First-principles data

Compound	System	Theory	Remark	Result
amorphous SiO2 with 4.1 OH per nm²	reaction O-H* + TiCl4 → O-TiCl3* + HCl at a full inhibitor layer of bis(dimethylamino)dimethylsilane (bound by SiMe2(NMe2)2 + H* → SiC4H12N* + C2H7N; 2.1 per nm²), less one molecule per cell,, 1.45 nm² cell, gas at 10 Pa	transition-state theory on rev-vdW-DF2//r²SCAN+rVV10	not checked against measurements; a higher saddle may lie on the way; an unconfirmed saddle; one patch of a glass that a learned potential made; the reference layer relaxed to a lower form; the slab has a lower form; with estimated vibrations	log10 of net reaction events per site per second at 150 °C, disregarding competing reactions -1.7; log10 of net reaction events per site per second at 250 °C, disregarding competing reactions -1.4; log10 of net reaction events per site per second at 350 °C, disregarding competing reactions -1.2
clean (100)-oriented TiN surface	reaction Ru(EtCp)2 → C14H17Ru* + H* (by C-H scission, on the surface's metal atoms; Ru(EtCp)2 = bis(ethylcyclopentadienyl)ruthenium) at a full inhibitor layer of butanethiol (bound by BuSH → C4H9S* + ½ H2; 5.6 per nm²), cell footprint 1.78 nm², gas pressure set to 10 Pa	transition-state theory on rev-vdW-DF2//r²SCAN+rVV10	not checked against measurements; from a constrained structure, not a true saddle; its electronic state is in doubt; the final products' energy is unknown; the inhibitors move aside, over an unknown barrier; the reference layer relaxed to a lower form; with estimated vibrations	log10 of net reaction events per site per second at 150 °C, disregarding competing reactions -46.4; log10 of net reaction events per site per second at 250 °C, disregarding competing reactions -37.7; log10 of net reaction events per site per second at 350 °C, disregarding competing reactions -31.8
amorphous Si3N4 with 4.3 NH2 and 4.3 NH per nm²	reaction RuO4 → RuO4* (in which the surface's Si-N bond parts) at a full inhibitor layer of benzotriazole (bound by benzotriazole + NH2* → C6H4N3* + NH3; 3.4 per nm²), less one molecule per cell,, 1.16 nm² cell, gas at 10 Pa	transition-state theory on optB88-vdW//r²SCAN+rVV10	not checked against measurements; from a constrained structure, not a true saddle; its edge-sharing tetrahedra may be unusually reactive; one patch of a glass that a learned potential made; the final products' energy is unknown; the slab has a lower form; with estimated vibrations	log10 of net reaction events per site per second at 150 °C, disregarding competing reactions -45.9; log10 of net reaction events per site per second at 250 °C, disregarding competing reactions -36.9; log10 of net reaction events per site per second at 350 °C, disregarding competing reactions -30.8
clean W(110) surface	reaction Ru(tmm)(CO)3 → Ru(tmm)(CO)2* + CO* (Ru(tmm)(CO)3 = tricarbonyl(trimethylenemethane)ruthenium) at a full inhibitor layer of pyridine (bound by pyridine → C5H4N* + ½ H2; 4.7 per nm²), less one molecule per cell,, cell footprint 1.48 nm², gas pressure set to 10 Pa	transition-state theory on rev-vdW-DF2//r²SCAN+rVV10	not checked against measurements; from a constrained structure, not a true saddle; the final products' energy is unknown; with estimated vibrations	log10 of net reaction events per site per second at 150 °C, disregarding competing reactions -18.1; log10 of net reaction events per site per second at 250 °C, disregarding competing reactions -15.3; log10 of net reaction events per site per second at 350 °C, disregarding competing reactions -13.3
clean Ru(0001) surface	reaction MoO2Cl2 → MoO2Cl2* (between the inhibitors) at a full inhibitor layer of bis(dimethylamino)dimethylsilane (bound by SiMe2(NMe2)2 → SiC6H17N2* + ½ H2; 1.9 per nm²), cell footprint 1.57 nm², gas pressure set to 10 Pa	transition-state theory on rev-vdW-DF2//r²SCAN+rVV10	not checked against measurements; from a constrained structure, not a true saddle; the adsorbed precursor is ionized, so this holds only at about one per cell; the inhibitors move aside, over an unknown barrier; the top may be a constrained point on the way into the layer; with estimated vibrations	log10 of net reaction events per site per second at 250 °C, disregarding competing reactions 4.0; log10 of net reaction events per site per second at 400 °C, disregarding competing reactions 2.8; log10 of net reaction events per site per second at 550 °C, disregarding competing reactions 0.0
a-Al<sub>2</sub>O<sub>3</sub> (7.2 OH/nm²)	reaction [C5H9O2]* + MoCl5 → Cl* + [C5H9O2]MoCl4 at a full inhibitor layer of pivalic acid (bound by tBuCOOH + OH* → C5H9O2* + H2O; 3.6 per nm²), less one molecule per cell,, cell footprint 1.11 nm², gas pressure set to 10 Pa	transition-state theory on rev-vdW-DF2//r²SCAN+rVV10	not checked against measurements; from a constrained structure, not a true saddle; one patch of a glass that a learned potential made; the slab has a lower form; with estimated vibrations	log10 of net reaction events per site per second at 250 °C, disregarding competing reactions -7.6; log10 of net reaction events per site per second at 400 °C, disregarding competing reactions -6.4; log10 of net reaction events per site per second at 550 °C, disregarding competing reactions -5.7
clean Cu(111) surface	reaction MoCl5 → MoCl4* + Cl* at a full inhibitor layer of pyridine (bound by pyridine → C5H4N* + ½ H2; 4.7 per nm²), cell footprint 1.48 nm², gas pressure set to 10 Pa	transition-state theory on optB88-vdW//r²SCAN+rVV10	not checked against measurements; a product has no bond to the surface, and might desorb; each molecule is taken to wait as the bound ion; from a constrained structure, not a true saddle; the adsorbed precursor is ionized, so this holds only at about one per cell; the inhibitors move aside, over an unknown barrier; the product can fall back, so it assumes a further step that takes 1 s; the top may be a constrained point on the way into the layer; with estimated vibrations	log10 of net reaction events per site per second at 250 °C, disregarding competing reactions -8.0; log10 of net reaction events per site per second at 400 °C, disregarding competing reactions -6.3; log10 of net reaction events per site per second at 550 °C, disregarding competing reactions -5.4
amorphous HfO2 with 6.7 OH per nm²	reaction C5H13O2Si* + H2 → C5H14O2Si + H* at a full inhibitor layer of trimethoxy(propyl)silane (bound by Si(nPr)(OMe)3 + H* → SiC5H13O2* + CH4O; 2.5 per nm²), 1.19 nm² cell, gas at 10 Pa	transition-state theory on optB88-vdW//r²SCAN+rVV10	r2SCAN+rVV10 missed its lab check on layers' densities and losses; a higher saddle may lie on the way; one patch of a glass that a learned potential made; the loss may only thin the layer; the reference surface relaxed to a lower form	log10 of net reaction events per site per second at 150 °C, disregarding competing reactions -23.1; log10 of net reaction events per site per second at 250 °C, disregarding competing reactions -18.4; log10 of net reaction events per site per second at 350 °C, disregarding competing reactions -15.2; log10 of net reaction events per site per second at 450 °C, disregarding competing reactions -12.8